Ti5NbIr6 (Immm)
functional: MACE-MPA-0 (machine-learned potential)
shear modulus (VRH average): 96.22 GPa
polycrystalline Young's modulus (Hill): 254.7 GPa
ν (Hill average): 0.323
longitudinal wave velocity of the polycrystalline aggregate: 5.208 km/s
isotropic aggregate V_S: 2.661 km/s
θ_D from elastic constants: 358.9 K

KCs2I3, slab cut parallel to the (11-20) plane, ~10 Å slab cut parallel to {110} of the cubic parent structure, with Na occupying the outermost Cs sites
functional: HSEsol
calculated energy gap: 3.90 eV